Calculated properties

Formula & Symmetry & System & observed & Functional & Result \\
\hline
Al3WO6 & R32 & - & - & r2SCAN meta-GGA & mass density 6.50 g cm⁻³; decomposition energy (negative if stable) 226 meV atom⁻¹; cohesive energy 6.31 eV per atom \\
AuWSe3 & P-1 & - & - & r²SCAN+rVV10 & mass density 8.98 g cm⁻³; decomposition energy (negative if stable) 61 meV atom⁻¹; cohesive energy 4.41 eV per atom; DOS at the Fermi level 0.04 per eV per atom \\
LaMn3AlN4 & I41/a & - & - & r2SCAN meta-GGA & mass density 5.84 g cm⁻³; decomposition energy (negative if stable) 63 meV atom⁻¹; cohesive energy 5.01 eV per atom \\
WRe$_2$Fe$_8$Be$_4$Si & P4/mmm & - & - & r2SCAN meta-GGA & mass density 9.81 g cm⁻³; decomposition energy (negative if stable) 257 meV atom⁻¹; cohesive energy 4.98 eV per atom; DOS at the Fermi level 0.59 per eV per atom \\
NdNi2SbO6 & Pnma & - & - & r²SCAN+U+rVV10 & mass density 6.93 g cm⁻³; decomposition energy (negative if stable) -17 meV atom⁻¹ \\
Ni$_2$GeTe$_5$ & R3m & - & - & r²SCAN+rVV10 & mass density 7.20 g cm⁻³; decomposition energy (negative if stable) 22 meV atom⁻¹; cohesive energy 3.48 eV per atom; DOS at the Fermi level 0.44 per eV per atom \\
Cu$_2$MoO$_3$ & P4mm & - & - & r2SCAN meta-GGA & mass density 5.70 g cm⁻³; decomposition energy (negative if stable) 51 meV atom⁻¹; cohesive energy 4.99 eV per atom; DOS at the Fermi level 0.15 per eV per atom \\
GeSe$_2$S & P3$_2$21 & - & - & r2SCAN meta-GGA & mass density 3.13 g cm⁻³; decomposition energy (negative if stable) 73 meV atom⁻¹; cohesive energy 3.16 eV per atom \\
SiAs2Se5 & P-1 & - & - & r²SCAN+rVV10 & mass density 4.44 g cm⁻³; decomposition energy (negative if stable) 49 meV atom⁻¹; cohesive energy 3.28 eV per atom \\
NiGa$_2$Sb$_3$ & R3m & - & - & r²SCAN+rVV10 & mass density 6.33 g cm⁻³; decomposition energy (negative if stable) 257 meV atom⁻¹; cohesive energy 3.20 eV per atom; DOS at the Fermi level 0.38 per eV per atom \\
PdSiS$_3$ & Pmma & - & - & rev-vdW-DF2 & mass density 3.60 g cm⁻³; decomposition energy (negative if stable) 63 meV atom⁻¹ \\
InZrSbO$_6$ & P$\bar{1}$ & - & - & r²SCAN+rVV10 & mass density 6.60 g cm⁻³; decomposition energy (negative if stable) 35 meV atom⁻¹; cohesive energy 5.60 eV per atom \\
K$_3$Ca$_2$Ni$_4$Fe$_2$O$_{16}$ & P$\bar{3}$m1 & - & - & r2SCAN meta-GGA & mass density 3.69 g cm⁻³; decomposition energy (negative if stable) 57 meV atom⁻¹; cohesive energy 4.54 eV per atom; DOS at the Fermi level 0.22 per eV per atom \\
ordered InSb$_{0.25}$As$_{0.75}$ & P$\bar{4}$3m & - & - & r²SCAN+rVV10 & mass density 5.63 g cm⁻³; decomposition energy (negative if stable) 18 meV atom⁻¹; cohesive energy 3.12 eV per atom; DOS at the Fermi level 0.00 per eV per atom \\
β-MoGe2 & I4/mmm & - & density 8.91 g/cm³ (β, MoSi2 type, calculated from X-ray cell) & r2SCAN meta-GGA & mass density 8.88 g cm⁻³; cohesive energy 4.56 eV per atom; DOS at the Fermi level 0.116 per eV per atom \\
La$_2$Ge$_2$VN$_5$ & C2/c & - & - & r2SCAN meta-GGA & mass density 5.49 g cm⁻³; decomposition energy (negative if stable) 121 meV atom⁻¹; cohesive energy 5.39 eV per atom \\
Ca$_2$MgS$_3$ & C2/m & - & - & r2SCAN meta-GGA & mass density 2.62 g cm⁻³; decomposition energy (negative if stable) 35 meV atom⁻¹; cohesive energy 4.62 eV per atom \\
ZrVZn & R3m & - & - & r2SCAN meta-GGA & mass density 6.81 g cm⁻³; decomposition energy (negative if stable) 43 meV atom⁻¹; cohesive energy 4.12 eV per atom; DOS at the Fermi level 0.84 per eV per atom \\
Ca$_3$ScAlSb$_4$ & C2/m & - & - & r2SCAN meta-GGA & mass density 4.35 g cm⁻³; decomposition energy (negative if stable) 71 meV atom⁻¹; cohesive energy 3.65 eV per atom; DOS at the Fermi level 0.01 per eV per atom \\
Cu$_4$MgO$_3$ & Pm & - & - & r2SCAN meta-GGA & mass density 6.31 g cm⁻³; decomposition energy (negative if stable) 95 meV atom⁻¹; cohesive energy 4.26 eV per atom; DOS at the Fermi level 0.17 per eV per atom \\
YGa$_3$Ge & P2$_1$/m & spin polarisation off & - & r2SCAN meta-GGA & mass density 6.08 g cm⁻³; cohesive energy 3.69 eV per atom; DOS at the Fermi level 0.153 per eV per atom \\
AgBi2GaO5 & P4/nmm & - & - & r²SCAN+rVV10 & mass density 8.55 g cm⁻³; decomposition energy (negative if stable) 204 meV atom⁻¹; cohesive energy 4.03 eV per atom \\
SmTaON$_2$ perovskite & - & - & - & r²SCAN+rVV10 & mass density 9.93 g cm⁻³; decomposition energy (negative if stable) 48 meV atom⁻¹ \\
Sr$_3$MgPtO$_6$ & R$\bar{3}$c & - & - & r2SCAN meta-GGA & mass density 6.45 g cm⁻³; decomposition energy (negative if stable) -34 meV atom⁻¹; cohesive energy 5.21 eV per atom \\